First-principles data

When MoK$_{6}$PO$_{6}$F$_{5}$ in P3m1 is calculated with DFT-r2SCAN, the lattice mismatch strain on Si(111) (best symmetry-preserving match) is 0.8 %, the smallest commensurate supercell area on Si(111) with at most 2% strain is 51 Å², the misfit strain ε on Si(111) (optimal simple match with symmetry preserved) is 0.8 % and the misfit strain for the best simple lattice match to Si(111) is 0.8 %.
When Zn$_{2}$Y$_{4}$As$_{2}$O$_{5}$ in R-3m is calculated with DFT-r2SCAN, the lattice mismatch strain on Si(111) (best symmetry-preserving match) is 0.0 %, the smallest commensurate supercell area on Si(111) with at most 2% strain is 13 Å², the misfit strain ε on Si(111) (optimal simple match with symmetry preserved) is 0.0 % and the misfit strain for the best simple lattice match to Si(111) is 0.0 %.
We ran DFT-r2SCAN on YZnPO in P63mc and found that its lattice mismatch strain on Si(111) (best symmetry-preserving match) is 0.4 %, its smallest commensurate supercell area on Si(111) with at most 2% strain is 13 Å², its misfit strain ε on Si(111) (optimal simple match with symmetry preserved) is 0.4 % and its misfit strain for the best simple lattice match to Si(111) is 0.4 %.